Calculated properties

According to r2SCAN ΔSCF on r2SCAN+rVV10 geometries, a surface Al atom (bonded to 3 N, and to Cl of the adsorbate; 1.7 Å below the adsorbate-free surface's top heavy atom; one of 2 alike) beside intact adsorbed AlCl3 on (0001)-oriented AlN with three-quarters of a monolayer of fluorine atoms, referenced to the topmost aluminum layer (surface concentration Γ = 1.00 nm⁻²) (remark: its lab check passed, but had no case like this; the slab has an unscreened polarization field; partly dissociated, with a bond stretched by over 18%; at best metastable, as a reacted form is lower; a bond of the surface opens) has a relaxation contribution to the Al 2p3/2 chemical shift with respect to the substrate peak of 0.10 eV.